DFT-HSE06 run on GaHf₃N₂ (P6₃/mmc), neutral B interstitial (Bᵢ), 48-atom supercell, elemental reference states (remark: doubtful: it includes the strain energy of another functional's geometry) finished: energy of formation = 0.55 eV
DFT-HSE06 run on TiCo6Si5 (P2/m), neutral Si vacancy (8-fold site), 48-atom cell, from the pure elements (remark: doubtful: it includes the strain energy of another functional's geometry) finished: energy of formation = 0.60 eV
r²SCAN+D3(BJ) run on K₂B₂Se₇ (P1̄), neutral Se self-interstitial (Seᵢ), 44-atom supercell, elemental reference states (remark: doubtful: it includes the strain energy of another functional's geometry) finished: energy of formation = 0.92 eV
r²SCAN+D3(BJ) run on SnZnKCs (P2₁/m), neutral Sn self-interstitial (Snᵢ), 32-atom supercell, elemental reference states finished: energy of formation = 1.08 eV
DFT-HSE06 run on TlAcI, neutral vacancy on the I sublattice (VI) in a sheet, 24-atom supercell, elemental reference states finished: energy of formation = 3.56 eV
r²SCAN+SOC run on L10 IrTa, neutral H interstitial (Hᵢ), Ta-rich environment, 32 atoms per supercell finished: energy of formation = 0.18 eV
DFT (LDA) run on AlZn₇Ca₂ (P4̄m2), neutral Ca self-interstitial (Caᵢ), 30-atom supercell, elemental reference states (remark: doubtful: it includes the strain energy of another functional's geometry) finished: energy of formation = 0.81 eV
DFT-r2SCAN run on NiMoB₂ (P2₁/m), neutral H interstitial (Hᵢ), 32-atom supercell, elemental reference states finished: energy of formation = 1.18 eV
DFT-PBEsol run on Ca2Pt3InGa4 (P-4m2), neutral Ga vacancy (site 3 of 3), 30-atom cell, from the pure elements finished: energy of formation = 0.64 eV
DFT-HSE06 run on Co₈Rh (I4/mmm), neutral vacancy on the Co sublattice (VCo) (next to 10 Co and 2 Rh), Rh-rich environment, 27 atoms per supercell (remark: doubtful: it includes the strain energy of another functional's geometry) finished: energy of formation = 1.25 eV
r²SCAN+D3(BJ)-ATM run on YZnRhGe2 (I-4m2), neutral Rh vacancy, 25-atom cell, from the pure elements finished: energy of formation = 1.44 eV
DFT-PBEsol run on SnV₃ (P4/mmm), neutral vacancy on the Sn sublattice (v_Sn), V-rich environment, 32 atoms per supercell finished: energy of formation = 3.02 eV